DFT results

We ran r²SCAN on ordered CdSe0.8Te0.2 (C2/m, monoclinic) and found that its electronic density of states near the Fermi level (within about 0.2 eV) is 0.110 states/eV per atom.
When L12 ScAl3 (Pm-3m) is calculated with PET-OMAD-S (machine-learned potential), the volume is 16.9 Å^3/atom.
We ran HSE on La3ZnCd (Cmcm, orthorhombic) and found that its bulk modulus is 36 GPa.
We ran GGA-PBEsol on FeRh4Ge3 (P4/mmm, tetragonal) (constrained to the FeCo4Ge3 lattice) and found that its average nearest-neighbor distance is 2.454 angstrom and its mean Rh-site bond distance (CN = 14) is 2.641 angstrom.
We ran GGA-PBEsol on ordered Sr0.25Ca0.75S (P4/mmm, tetragonal) (remark: without LO-TO splitting) and found that its highest-frequency Γ mode without LO–TO splitting is 285 1/cm.
We ran GGA-PBEsol on PbHfSe3 (P-1, triclinic) and found that its ΔHf is -0.88 eV atom⁻¹.
We ran HSE06+D3(BJ) on Ti2IClBr4 (Pm) and found that its theoretical Eg is 1.52 eV.
We ran HSE on V3Fe (Pm-3n, cubic) and found that its theoretical Eg is 0.00 eV.
We ran MACE-MPA-0 (machine-learned potential) on CaCe2ZrO6 (R-3, rhombohedral) and found that its volume is 15.5 Å^3/atom.
When NiTeSe4 (P-1, triclinic) is calculated with r2SCAN+rVV10, the electronic density of states near the Fermi level (within about 0.2 eV) is 0.521 states/eV per atom, the shear modulus (VRH average) is 13.12 GPa, the Young's modulus (Voigt–Reuss–Hill average) is 35.50 GPa and the Hill-averaged Poisson ratio is 0.353.
When NaBrF2 (P63/mmc, hexagonal) is calculated with LDA, the volume is 16.7 Å^3/atom.
We ran GGA-PBEsol on LiNbPtCd (F-43m) and found that its C44 is 100.7 GPa, its Hill-averaged Poisson ratio is 0.311, its aggregate compressional wave velocity VP is 4.734 km/s, its transverse elastic wave velocity in the polycrystal is 2.477 km/s and its Debye temperature derived from elastic moduli is 329.9 K.
When RbK2Cu3AsP (R3m, rhombohedral) is calculated with OFR2 (remark: doubtful), the me* is 0.37 m_0.
We ran WC on TaMnIr2 (P4/mmm, tetragonal) and found that its electronic density of states near the Fermi level (within about 0.4 eV) is 0.748 states/eV per atom, its spin polarization near the Fermi level is -30.49 % and its maximum site-projected spin moment is 2.000 μ_B.
We ran r²SCAN on GdAsO4 (I41/amd, tetragonal) ([110]–[001] shear strain: +1.12%) and found that its theoretical Eg is 4.74 eV.
We ran r²SCAN on half-Heusler MnCoTe (+1.5% uniaxial strain parallel to [111]) and found that its theoretical Eg is 0.00 eV.